Compound & Symmetry & Case & Functional & Nearest O–Cu separation [angstrom] \\
\hline
Cu & Fm-3m & substitutional-interstitial Ru-O pair (Ru on the Cu site), 2.00 Å pair in a 108-site cell, 4 host atoms common to both first shells, O–Cu coordination number 5 & r²SCAN & 1.94 \\